Calculated properties

When orthorhombic Tl3AtBr2 [#71] is calculated with r²SCAN+rVV10, the electron density of states mass is 0.71 m_e, the effective density of conduction states at 300 K is 1.5e+19 per cm³, the distance to the next conduction band is 0.97 eV, the hole mass is 0.38 m_e, the hole density of states mass is 0.73 m_e and the effective density of valence states at 300 K is 1.6e+19 per cm³.

When FeS2 [C2/m] is calculated with r²SCAN, the electron density of states mass is 1.6 m_e, the effective density of conduction states at 300 K is 4.9e+19 per cm³, the distance to the next conduction band is 0.48 eV, the hole mass is 1.3 m_e, the hole density of states mass is 1.6 m_e and the effective density of valence states at 300 K is 5.1e+19 per cm³.

When rhombohedral sodium scandium sulfide NaScS2 [#166] is calculated with r²SCAN, the electron density of states mass is 2.0 m_e, the effective density of conduction states at 300 K is 7e+19 per cm³, the distance to the next conduction band is 1.65 eV, the hole mass is 0.75 m_e, the hole density of states mass is 1.7 m_e and the effective density of valence states at 300 K is 5.5e+19 per cm³.

When tetragonal Na2USiO6 [#84] is calculated with r²SCAN, the electron density of states mass is 33 m_e, the effective density of conduction states at 300 K is 4.8e+21 per cm³, the distance to the next conduction band is 0.00 eV, the hole mass is 2.9 m_e, the hole density of states mass is 7.1 m_e and the effective density of valence states at 300 K is 4.7e+20 per cm³.

We ran r²SCAN on tetragonal ordered Na1.5Li0.5TiF6 [#114] and found that its electron density of states mass is 22 m_e, its effective density of conduction states at 300 K is 2.6e+21 per cm³, its distance to the next conduction band is 0.00 eV, its hole mass is 45 m_e, its hole density of states mass is 32 m_e and its effective density of valence states at 300 K is 4.5e+21 per cm³.

When monoclinic lead indium plutonium bromide Pb2InPuBr8 [#10] is calculated with r²SCAN+rVV10, the electron density of states mass is 8.4 m_e, the effective density of conduction states at 300 K is 6.1e+20 per cm³, the distance to the next conduction band of its spin is 0.00 eV, the distance to the conduction bottom of the other spin is 1.31 eV, the hole mass is 1.2 m_e and the hole density of states mass is 1.0 m_e.

We ran r²SCAN on tetragonal LaYSb2O8 [#82] and found that its electron density of states mass is 0.46 m_e, its effective density of conduction states at 300 K is 7.8e+18 per cm³, its distance to the next conduction band is 1.92 eV, its hole mass is 5.5 m_e, its hole density of states mass is 12 m_e and its effective density of valence states at 300 K is 1e+21 per cm³.

We ran r²SCAN on RbNa5Be8O11 [P-1] and found that its electron density of states mass is 0.57 m_e, its effective density of conduction states at 300 K is 1.1e+19 per cm³, its distance to the next conduction band is 1.56 eV, its hole mass is 13 m_e, its hole density of states mass is 16 m_e and its effective density of valence states at 300 K is 1.5e+21 per cm³.

When SrMg5Bi4 [P-3m1] is calculated with r²SCAN+rVV10, the electron density of states mass is 1.3 m_e, the effective density of conduction states at 300 K is 3.7e+19 per cm³, the distance to the next conduction band is 0.43 eV, the hole mass is 0.28 m_e, the hole density of states mass is 0.48 m_e and the effective density of valence states at 300 K is 8.3e+18 per cm³.

When monoclinic magnesium hafnium zirconium nitride Mg3Hf2ZrN6 [#12] is calculated with r²SCAN, the electron density of states mass is 0.99 m_e, the effective density of conduction states at 300 K is 2.5e+19 per cm³, the distance to the next conduction band is 1.44 eV, the hole mass is 0.85 m_e, the hole density of states mass is 1.9 m_e and the effective density of valence states at 300 K is 6.5e+19 per cm³.

When orthorhombic samarium lutetium sulfide SmLuS3 [#63] is calculated with r²SCAN, the electron density of states mass is 0.57 m_e, the effective density of conduction states at 300 K is 1.1e+19 per cm³, the distance to the next conduction band is 0.82 eV, the hole mass is 0.71 m_e, the hole density of states mass is 0.85 m_e and the effective density of valence states at 300 K is 2e+19 per cm³.

We ran r²SCAN on marcasite-type OsTe2 and found that its electron density of states mass is 0.66 m_e, its effective density of conduction states at 300 K is 1.3e+19 per cm³, its distance to the next conduction band is 0.44 eV, its hole mass is 0.56 m_e, its hole density of states mass is 0.90 m_e and its effective density of valence states at 300 K is 2.1e+19 per cm³.

We ran r²SCAN on monoclinic ordered Rb0.5Li0.5ReO4 [#12] and found that its electron density of states mass is 8.2 m_e, its effective density of conduction states at 300 K is 5.9e+20 per cm³, its distance to the next conduction band is 0.00 eV, its hole mass is 9.6 m_e, its hole density of states mass is 15 m_e and its effective density of valence states at 300 K is 1.5e+21 per cm³.

We ran r²SCAN+rVV10 on Rb2HgCdBr6 [C2/m] and found that its electron density of states mass is 0.37 m_e, its effective density of conduction states at 300 K is 5.6e+18 per cm³, its distance to the next conduction band is 3.71 eV, its hole mass is 0.95 m_e, its hole density of states mass is 1.7 m_e and its effective density of valence states at 300 K is 5.4e+19 per cm³.

When monoclinic rubidium cerium vanadium selenide Rb2Ce2VSe6 [#12] is calculated with r²SCAN+rVV10, the electron density of states mass is 23 m_e, the effective density of conduction states at 300 K is 2.8e+21 per cm³, the distance to the next conduction band of its spin is 0.00 eV, the distance to the conduction bottom of the other spin is 0.34 eV, the hole mass is 25 m_e and the hole density of states mass is 14 m_e.

When Rb2Ga2Sb2O7 [P-3m1] is calculated with r²SCAN, the electron density of states mass is 1.4 m_e, the effective density of conduction states at 300 K is 4e+19 per cm³, the distance to the next conduction band is 1.06 eV, the hole mass is 4.9 m_e, the hole density of states mass is 8.4 m_e and the effective density of valence states at 300 K is 6.1e+20 per cm³.